First-principles data

- NiAs-type CrTe [P63/mmc], (11-20) surface, 4.0 Å film: LDA (remark: doubtful: it includes the strain energy of another functional's geometry) surface energy per unit area 0.55 J/m^2
- Hf2TiC2O [I4/mmm], (110) surface, 6.8 Å film: PBEsol surface energy per unit area 1.58 J/m^2
- cubic TiC (001), thickness t = 6.4 Å: r2SCAN surface energy per unit area 1.83 J/m^2 [measured: TiC (Fm-3m): mean surface energy 1.19 J/m² (polycrystal)]
- theta-TaN (112̄0) [P6̄m2], thickness t = 10.2 Å: PBEsol surface energy per unit area 3.46 J/m^2
- TiSi [Cmmm], (010) surface, 16.8 Å film: r2SCAN+rVV10 surface energy per unit area 1.43 J/m^2
- ordered GaP₀.₅As₀.₅ (112̄0) [P3m1], thickness t = 5.9 Å: PBE surface energy per unit area 0.59 J/m^2
- RuFe₂Ni (110) [P4/mmm], thickness t = 6.3 Å: PBE surface energy per unit area 2.09 J/m^2
- cubic Ag₂O (111), thickness t = 8.3 Å: LDA (remark: doubtful: it includes the strain energy of another functional's geometry) surface energy per unit area 0.76 J/m^2
- PtPd₃Ni₂Si₃ (010) [Amm2], thickness t = 10.6 Å: LDA (remark: doubtful: it includes the strain energy of another functional's geometry) surface energy per unit area 2.46 J/m^2
- alpha-cristobalite-like CO₂ (100), thickness t = 8.2 Å: PBE surface energy per unit area -0.75 J/m^2
- alpha-LiGaO₂ (112̄0), thickness t = 4.3 Å: SevenNet-l3i5 (machine-learned potential) surface energy per unit area 1.47 J/m^2
- Nb2W3Mo2 [C2/m], (001) surface, 14.0 Å film: MACE-MPA-0 (machine-learned potential) surface energy per unit area 3.64 J/m^2